Simulation summary

* H-covered Si(001)-2×1, strained by −3.0% in its plane, reaction H* + H* → H2(g) (recombinative desorption) with one atom from each of two neighbouring top atoms that aren't dimerised (SiH-H and SiH-H), 2.22 nm² slab cell: r²SCAN+rVV10 (remark: this method missed its lab check on barriers; a lower path may exist) activation barrier 2.67 eV, ΔE‡_rev (adsorbed products) 2.57 eV
* OH-terminated α-cristobalite SiO₂(101), 4.9 single SiOH/nm², reaction O-H* + SiMe3(OEt) → O-SiMe2(OEt)* + CH4 (first ligand exchange), 1.63 nm² slab cell: ωB97M-V//r²SCAN+rVV10 (remark: r2SCAN+rVV10 missed its lab check on barriers) ΔE‡ (from the adsorbed state) 2.10 eV, ETS − E(separated reactants) 1.23 eV, ΔE‡_rev (adsorbed products) 3.39 eV, max(Ej − Ei) over all states i and later states j of the reaction path, including the desorbed state 2.10 eV